Computed values

With MACE-MPA-0 (machine-learned potential), we obtain for Sr2OTe (space group P4/nmm) (remark: without LO-TO splitting) a highest-frequency Γ mode without LO–TO splitting of 367 cm⁻¹.
Calculations on hexagonal titanium monosulphide (TiS) (space group P63/mmc) with PET-MAD-S 1.6 (machine-learned potential) (remark: without LO-TO splitting) yield a highest-frequency Γ mode without LO–TO splitting of 331 cm⁻¹.
With r²SCAN, we obtain for trigonal OsSr2O6 (space group P-3) (remark: without LO-TO splitting) a highest-frequency Γ mode without LO–TO splitting of 821 cm⁻¹.
Calculations on tetragonal InWHf2 (space group P4/mmm) with PET-OMat-S (machine-learned potential) (remark: without LO-TO splitting) yield a highest-frequency Γ mode without LO–TO splitting of 166 cm⁻¹.
With PET-MAD-S 1.6 (machine-learned potential), we obtain for hexagonal tungsten monocarbide (space group P-6m2) (+3% biaxial strain in the (11-20) plane) (remark: without LO-TO splitting) a highest-frequency Γ mode without LO–TO splitting of 568 cm⁻¹.
With PBEsol, we obtain for tetragonal AlGa2Ir3 (space group P4/mmm) (-0.75% biaxial strain in the (001) plane) (remark: without LO-TO splitting) a highest-frequency Γ mode without LO–TO splitting of 381 cm⁻¹.
Calculations on LaRh2B2C (space group I4/mmm) with MACE-MPA-0 (machine-learned potential) (remark: without LO-TO splitting) yield a highest-frequency Γ mode without LO–TO splitting of 1206 cm⁻¹.
With PBEsol, we obtain for In2Ga2AsP2Sb (space group P2) (at 0.5 GPa) (remark: without LO-TO splitting) a highest-frequency Γ mode without LO–TO splitting of 314 cm⁻¹.
Calculations on hexagonal InWTaC (space group P-6m2) with HSE06 (remark: without LO-TO splitting) yield a highest-frequency Γ mode without LO–TO splitting of 699 cm⁻¹.
Calculations on rhombohedral ZnLaPO (space group R-3m) (-4.5% uniaxial strain along [11-20]) with PBEsol (remark: without LO-TO splitting) yield a highest-frequency Γ mode without LO–TO splitting of 405 cm⁻¹.
With PET-OMat-S (machine-learned potential), we obtain for rhombohedral Pb3BeSTe3 (space group R3m) (remark: without LO-TO splitting) a highest-frequency Γ mode without LO–TO splitting of 556 cm⁻¹.
Calculations on Zn3CdBi2P2N8 (space group P1) (on the lattice of Zn3CdIn2P2N8) with HSE06 (remark: without LO-TO splitting) yield a highest-frequency Γ mode without LO–TO splitting of 974 cm⁻¹.
Calculations on BaHfF6 (space group R-3m) with LDA (remark: without LO-TO splitting) yield a highest-frequency Γ mode without LO–TO splitting of 628 cm⁻¹.
Calculations on orthorhombic GaIn3P3As (space group Amm2) (+1% biaxial strain in the (001) plane) with r²SCAN (remark: without LO-TO splitting) yield a highest-frequency Γ mode without LO–TO splitting of 333 cm⁻¹.
With LDA, we obtain for SnGe7C2 (space group I-4m2) (remark: without LO-TO splitting) a highest-frequency Γ mode without LO–TO splitting of 529 cm⁻¹.
With r²SCAN+rVV10, we obtain for trigonal ScGe2InSe5 (space group P3m1) (remark: without LO-TO splitting) a highest-frequency Γ mode without LO–TO splitting of 286 cm⁻¹.
With r²SCAN, we obtain for Ca3ZnO4 (space group Cmmm) (-2.4% uniaxial strain along [001]) (remark: without LO-TO splitting) a highest-frequency Γ mode without LO–TO splitting of 535 cm⁻¹.
With r²SCAN, we obtain for KBeAs (space group P-6m2) (remark: without LO-TO splitting) a highest-frequency Γ mode without LO–TO splitting of 540 cm⁻¹.
With EAM (force field), we obtain for Zr8Pd (space group I4/mmm) (on the lattice of Ta8Pd) (remark: without LO-TO splitting) a highest-frequency Γ mode without LO–TO splitting of 271 cm⁻¹.
With PET-MAD-S 1.6 (machine-learned potential), we obtain for BAl2PAs2 (space group I-4m2) (remark: without LO-TO splitting) a highest-frequency Γ mode without LO–TO splitting of 593 cm⁻¹.
Calculations on cubic IrPS (space group P213) with r²SCAN (remark: without LO-TO splitting) yield a highest-frequency Γ mode without LO–TO splitting of 473 cm⁻¹.
With r²SCAN, we obtain for tetragonal InAuTe2 (space group I-42d) (remark: without LO-TO splitting) a highest-frequency Γ mode without LO–TO splitting of 164 cm⁻¹.
Calculations on tetragonal Cu2AgSiS4 (space group I-42m) with PET-MAD-S 1.6 (machine-learned potential) (remark: without LO-TO splitting) yield a highest-frequency Γ mode without LO–TO splitting of 461 cm⁻¹.
Calculations on tetragonal Ga4AlN5 (space group I4/m) with PET-OMAD-S+D3(BJ) (machine-learned potential) (remark: without LO-TO splitting) yield a highest-frequency Γ mode without LO–TO splitting of 619 cm⁻¹.
Calculations on niobium gallium carbide MAX phase (space group P63/mmc) (+2.4% biaxial strain in the (10-10) plane) with r²SCAN (remark: without LO-TO splitting) yield a highest-frequency Γ mode without LO–TO splitting of 640 cm⁻¹.
Calculations on LaH2I (space group P-3m1) (+1.8% shear strain between [11-20] and [0001]) with HSE06+D3 (remark: without LO-TO splitting) yield a highest-frequency Γ mode without LO–TO splitting of 1060 cm⁻¹.
Calculations on rhombohedral RhNaS2 (space group R-3m) with r²SCAN+D3(BJ)-ATM (remark: without LO-TO splitting) yield a highest-frequency Γ mode without LO–TO splitting of 331 cm⁻¹.
Calculations on hexagonal Ni3Ta4 (space group P6/mmm) with PET-OMat-S (machine-learned potential) (remark: without LO-TO splitting) yield a highest-frequency Γ mode without LO–TO splitting of 330 cm⁻¹.
Calculations on Ti2VRh (space group P4/mmm) with PBEsol (remark: without LO-TO splitting) yield a highest-frequency Γ mode without LO–TO splitting of 305 cm⁻¹.
With HSE06, we obtain for tetragonal ZrSc2CdO (space group P4/mmm) (remark: without LO-TO splitting) a highest-frequency Γ mode without LO–TO splitting of 488 cm⁻¹.
Calculations on tetragonal AlNi6Zr (space group P4/mmm) (+3% biaxial strain in the (110) plane) with r²SCAN (remark: without LO-TO splitting) yield a highest-frequency Γ mode without LO–TO splitting of 314 cm⁻¹.
With rVV10, we obtain for NbSnS2Se2 (space group P-3m1) (remark: without LO-TO splitting) a highest-frequency Γ mode without LO–TO splitting of 336 cm⁻¹.